Simulation summary

At the HSE06 hybrid DFT level, C₁₆H₁₀AgF₆N₄O₂Sb [No. 2] shows a theoretical band gap of 3.94 eV.
According to HSE06 hybrid DFT, C7H4ONBr [P21] has a theoretical band gap of 3.50 eV.
At the HSE06 hybrid DFT level, Sr₂AgN [No. 166] shows a theoretical band gap of 0.29 eV.
At the HSE06 hybrid DFT level, C₅H₅CoN₅O₃ [No. 2] shows a theoretical band gap of 2.69 eV.
According to HSE06 hybrid DFT, CsRbNiCl₄ [No. 11] has a theoretical band gap of 3.91 eV.
At the HSE06 hybrid DFT level, EuHfSi₂O₇ [No. 5] shows a theoretical band gap of 2.71 eV.
At the r2SCAN meta-GGA level, Na₃Li₂AgCl₆ [No. 12] shows a theoretical band gap of 4.07 eV.
According to HSE06 hybrid DFT, Ba₆SnO₂ [No. 12] has a theoretical band gap of 0.00 eV.